compound  symmetry  functional  result
titanium niobium boride Ti₂NbB₆  P6/mmm, hexagonal  r2SCAN  cell volume per atom 8.8 A^3/atom
Ra₂TeSe₂  I4/mmm, tetragonal  r2SCAN+SOC  spin-splitting energy ΔE (VB) 0.00 meV; spin-splitting coefficient αVB 0.00 eV Å; spin splitting of the conduction band 0.00 meV; coefficient α of the linear-in-k spin splitting in the conduction band 0.00 eV Å
silver indium tin bromide AgInSnBr₆  P4₂nm, tetragonal  r2SCAN+rVV10  Vzz at the Sn nucleus -1.90 ×10²¹ V/m²; asymmetry parameter of the electric field gradient at Sn 0.21
lithium calcium vanadium fluoride LiCaVF₆  P312, trigonal  r2SCAN+U shifted to the HSE06 gap  photon energy at which the direct absorption coefficient reaches 1 μm⁻¹ 7.26 eV; calculated energy difference ΔE (absorption onset minus band gap) 3.55 eV; photon energy at which the direct absorption coefficient reaches 10 μm⁻¹ 7.40 eV; direct optical absorption coefficient α at λ = 589 nm 0.00 per μm; η_max of an ideal 0.5 μm thick solar cell (direct transitions only) 0.0 %
monoclinic NaSbS₂  -  r2SCAN shifted to the HSE06 gap  static index of refraction (electronic only) 2.70; ion-clamped dielectric constant 7.29; real refractive index (589 nm) 3.13; double refraction at long wavelengths 0.453; birefringence at 589 nm 0.611; photon energy at which the direct absorption coefficient reaches 1 μm⁻¹ 1.88 eV
NH4YbP2O7  P21/c  r2SCAN  average QTAIM charge of N -1.17 e; average QTAIM charge of H 0.51 e; average QTAIM charge of Yb 2.30 e; average QTAIM charge of P 3.88 e; average QTAIM charge of O -1.56 e
intermetallic NdMn₁₂  I-4m2, tetragonal  r2SCAN  average QTAIM charge of Nd 1.43 e; average QTAIM charge of Mn -0.12 e
Sc3CBi  Cmcm  r2SCAN  Bi 6p orbital occupancy per atom 3.9; occupied Bi 6p band center relative to the Fermi level -3.27 eV
intermetallic Y₂Rh₂Sn  C2/c, monoclinic  r2SCAN  real part of the dielectric function at 633 nm 0.16; imaginary part of the relative permittivity at 633 nm 18
intermetallic La₆GaAl  I4/mmm, tetragonal  r2SCAN  modulus of elasticity in shear 16.8 GPa; E-modulus 43.2 GPa; Poisson's ratio ν 0.29; ρ 5.84 g/cm^3; bulk modulus of elasticity 33.7 GPa; universal anisotropy index (5G_V/GR + KV/KR − 6) 2.7
rubidium cerium actinium sulfide Rb₃CeAc₂S₆  C2/m, monoclinic  HSE06  calculated Eg 3.24 eV
intermetallic Zr₈Ta  I4/mmm, tetragonal  r2SCAN  real part of the dielectric function at 633 nm -6.0; imaginary part of the relative permittivity at 633 nm 18
Zr2As5  Cmcm  r2SCAN+rVV10  distance between nearest arsenic atoms 2.62 Å; dNN(Zr–As) 2.78 Å
intermetallic La₂Zn₁₂Al₅  R-3m, rhombohedral  r2SCAN  formation enthalpy -0.27 eV per atom
rhodium selenide Rh₃Se₈  R-3, rhombohedral  r2SCAN  modulus of elasticity in shear 54.1 GPa; E-modulus 135 GPa; Poisson's ratio ν 0.24; ρ 7.16 g/cm^3; bulk modulus of elasticity 87.7 GPa; universal anisotropy index (5G_V/GR + KV/KR − 6) 0.41
intermetallic Nb₁₄IrPd  Cmmm, orthorhombic  r2SCAN  average Bader volume per Nb atom 17.0 Å³; average Bader volume per Ir atom 22.7 Å³; average Bader volume per Pd atom 19.5 Å³
thallium cerium molybdenum oxide TlCeMo₂O₈  P-3m1, trigonal  r2SCAN+U  separation of the two highest valence bands in the VBM spin channel 2.86 eV; energy spacing ΔE between the α- and β-spin valence-band tops 2.87 eV
lanthanum aluminum silicide LaAlSi₂  P-3m1, trigonal  r2SCAN  bulk modulus 79 GPa
yttrium tungsten boride YWB₃  P2₁/m, monoclinic  r2SCAN  ε2^inter(0.5 eV) 43; ε2^inter(0.75 eV) 35; ε2^inter(1 eV) 31; ε2^inter(1.25 eV) 27; ε2^inter(1.5 eV) 22; ε2^inter(2 eV) 17
Sr5Pt2Ag2  Cmce  r2SCAN  plasma energy 2.27 eV; root-mean-square Fermi velocity 3.55 ×10⁵ m/s; ρλ 37.9 ×10⁻¹⁶ Ω m²; ħω_p,min 2.03 eV; maximum plasma energy ħω_p 2.49 eV; product of resistivity and electron mean free path along the most favourable axis 33.8 ×10⁻¹⁶ Ω m²
AcTc₂O₈Br  C2/m, monoclinic  r2SCAN  energy above the hull (EAH) 0.0 meV per atom; cohesive energy Ec 5.32 eV per atom; ρ 3.94 g/cm^3; spin-orbit-corrected formation energy per atom -1.979 eV per atom
Tl2SeBr6  P21/c  r2SCAN+rVV10  energy above the hull (EAH) 0.0 meV per atom; cohesive energy Ec 2.37 eV per atom; ρ 5.87 g/cm^3; spin-orbit-corrected formation energy per atom -0.512 eV per atom
intermetallic Hf₂TaFe  P4/mmm, tetragonal  r2SCAN  hafnium 5d density of states at the Fermi energy per eV per hafnium atom 0.58; tantalum 5d density of states at the Fermi energy per eV per tantalum atom 0.87; iron 3d density of states at the Fermi energy per eV per iron atom 0.49
Y2PdPt3Ge4  P-4m2  r2SCAN  average Bader volume per Y atom 15.8 Å³; average Bader volume per Pd atom 19.1 Å³; average Bader volume per Pt atom 23.6 Å³; average Bader volume per Ge atom 15.6 Å³